Calculated properties

[r2SCAN+rVV10] single lithium atom on free-standing graphene with a divacancy whose 4 rim carbons each carry one H, where it lands (remark: the spin state depends on the k-mesh): Hirshfeld moment of Li = 0.00 μB, net spin moment = 0 μB